Calculated properties

With LAK with a full core hole on r2SCAN geometries, we obtain for an O atom (of a hydroxyl; neighbours Zn at 2.12 Å (which has 4 O), In at 2.25 Å (5 O), In at 2.40 Å (6 O); H at 0.970 Å; 0.97 Å from the defect) at interstitial H (charge +1; as a hydroxyl; nearest metals In at 2.8 Å, Zn at 2.9 Å, In at 3.0 Å, Zn at 3.0 Å and In at 3.1 Å) in InGaZnO4 in a low-density amorphous state at 5.24 g/cm³ (remark: such values missed their lab check; a learned potential made the glass; includes a lasting rearrangement of the glass) a shift in the O K-edge absorption threshold with respect to the same atom without the defect of 1.98 eV and an O K-edge XAS centroid shift vs. the same atom in the defect-free structure of 0.60 eV.